Computed values

Task: estimate the r2SCAN result for a Mn3FeAl4(001) slab (P4/mmm).
Answer: γ_surf 2.11 J/m²

Q: What does r2SCAN give for a Hf2ZnN(010) slab (Cmcm)?
A: The γ_surf is 1.66 J/m².

Q: What does r2SCAN+rVV10 give for a GaGeI(010) slab (Cmcm)?
A: The γ_surf is 0.12 J/m².

Task: estimate the r2SCAN+U result for a CaCu2O4(211) slab (I41/a).
Answer: γ_surf 1.39 J/m²

Q: What does r2SCAN+rVV10 give for a Zr3O3N2(023) slab (Cmcm)?
A: The γ_surf is 1.35 J/m².

Task: estimate the r2SCAN result for a MgAg5(11-20) slab (P-62m).
Answer: γ_surf 0.96 J/m²

Q: What does r2SCAN give for an AlTi2O5(110) slab (Cmcm)?
A: The γ_surf is 0.95 J/m².

Task: estimate the r2SCAN+rVV10 result for a W2Si(332) slab (I4/mcm).
Answer: γ_surf 3.04 J/m²

Task: estimate the r2SCAN result for a SrMnAsF(103) slab (P4/nmm) (remark: may be polar).
Answer: γ_surf 0.92 J/m²

Task: estimate the r2SCAN result for a Mo4N3(121) slab (Imm2).
Answer: γ_surf 2.52 J/m²

Q: What does r2SCAN give for a Ti4V3(10-17) slab (R-3m)?
A: The γ_surf is 2.03 J/m².

Task: estimate the r2SCAN result for a La7Nb3W4O30(11-20) slab (R3).
Answer: γ_surf 0.55 J/m²

Q: What does r2SCAN give for a Zr2Ge(101) slab (I4/mcm)?
A: The γ_surf is 1.96 J/m².

Task: estimate the r2SCAN result for a WCoB(001) slab (Pnma) (NSP calculation).
Answer: γ_surf 3.81 J/m²

Q: What does PBEsol give for the (114) surface of chalcopyrite ZnGeSb2 (I-42d)?
A: The γ_surf is 0.56 J/m².

Q: What does r2SCAN give for the (010) face of barium cuprate (BaCuO2) (Cmcm)?
A: The γ_surf is 0.54 J/m².

Q: What does r2SCAN+rVV10 give for the (010) surface of NaSn4Te5 (Immm)?
A: The γ_surf is 0.35 J/m².

Q: What does r2SCAN+rVV10 give for an In7GeIrO8(110) slab (F-43m)?
A: The γ_surf is 0.97 J/m².

Task: estimate the r2SCAN result for a NiIr3Si2(210) slab (P21/m) (NSP calculation).
Answer: γ_surf 1.95 J/m²

Q: What does r2SCAN give for a BaPtSi(110) slab (P213)?
A: The γ_surf is 0.91 J/m².

Task: estimate the r2SCAN+U result for a La2CoGaO6(01-15) slab (R-3) (NSP calculation).
Answer: γ_surf 1.64 J/m²

Task: estimate the r2SCAN result for a M-type terbium tantalate(010) slab.
Answer: γ_surf 0.83 J/m²

Q: What does r2SCAN give for a MnOs(110) slab (Pm-3m)?
A: The γ_surf is 2.83 J/m².

Q: What does r2SCAN+rVV10 give for the (011) surface of C2F4 (P21/c)?
A: The γ_surf is 0.11 J/m².

Q: What does r2SCAN give for an ordered Mg0.5Hg0.5Sn0.5Si0.5P2(211) slab (I-4)?
A: The γ_surf is 0.76 J/m².

Q: What does r2SCAN+rVV10 give for an Ag3Hg2In3Te8(110) slab (P-4)?
A: The γ_surf is 0.36 J/m².

Task: estimate the r2SCAN result for the (102) surface of Ni3RuSi2 (Pmc21) (no spin).
Answer: γ_surf 2.07 J/m²

Q: What does r2SCAN give for a V5GaC2(103) slab (Immm)?
A: The γ_surf is 2.58 J/m².

Q: What does r2SCAN give for a Sr2Zn3As2O2(101) slab (I4/mmm)?
A: The γ_surf is 0.88 J/m².

Task: estimate the r2SCAN+rVV10 result for a scheelite-type rubidium perrhenate(110) slab.
Answer: γ_surf 0.33 J/m²

Q: What does r2SCAN+rVV10 give for the (102) surface of defect chalcopyrite ZnGa2S4 (I-4)?
A: The γ_surf is 0.80 J/m².

Task: estimate the r2SCAN+rVV10 result for a Tl5Nb2S4Br9(110) slab (Immm).
Answer: γ_surf 0.19 J/m²